Computed values

At the r2SCAN level, Cu2 O3 Ti1 in Cmc2_1 shows a V/N of 13.7 Å3/atom.